Simulation summary

Task: estimate the rev-vdW-DF2 result for Na_In in free-standing monolayer InSe (remark: such values missed their lab check).
Answer: (2-/-) thermodynamic transition level above the valence band edge 1.78 eV, (2-/-) thermodynamic transition level below the conduction band edge -0.32 eV and (-1/-2) transition level referenced to vacuum -4.38 eV

Q: What does DFT (r2SCAN) give for P at the Σ7 (0001) twist grain boundary in hcp Ru (substituting on the most open Ru site, one solute atom per 1.33 nm²) (remark: this method missed its lab check)?
A: The solute binding energy relative to a substitutional site in bulk Ru, negative if bound is -1.13 eV.

Q: What does hybrid DFT (HSE06) give for a substitutional Mg impurity at the Ga site in beta-Ga$_2$O$_3$ (at the Ga site with 6 O neighbors (average distance 2.00 Å), spin moment 1 μB in the 0 charge state and 0 μB in the -1 charge state) (remark: this level is far from its measurements; such energies were too low in their lab check)?
A: The E$_{em}$ for electron capture at q = 0 (vertical, if radiative) is 2.07 eV.

Task: estimate the r2SCAN-D4/SMD//B3LYP-D4 result for the Ga-O bond-breaking step in the aqueous H$_3$PO$_4$ etching of In, Ga, Zn or Sn oxide (e.g. IGZO or ITO, modeled by the Ga(OH)$_2$(H$_2$O)-OIn(OH)$_2$(H$_2$O) cluster) (microsolvated by 3 extra waters, 1 mol/L etchant, metal binds the entering ligand first) (remark: this method missed its lab check; includes the metal's uptake of water; the metal may hold too few waters; forms with a further bridge, which can be much lower, were left out).
Answer: G(reactant complex) − G(separated reactants) at 25 °C -71.0 kJ mol⁻¹, ΔG at 25 °C from the separated reactants to the first transition state (Ga–O bond formation with hydrogen transfer) -61.9 kJ mol⁻¹, relative free energy of the pre-cleavage intermediate carrying a new non-aqua ligand on the metal (25 °C, sum of isolated reactants set to zero) -90.9 kJ mol⁻¹, Gibbs free energy of TS2 (Ga–O bond cleavage) relative to the separated reactants at 25 °C -45.6 kJ mol⁻¹ and product-complex free energy at 25 °C, referenced to the free reactants -75.8 kJ mol⁻¹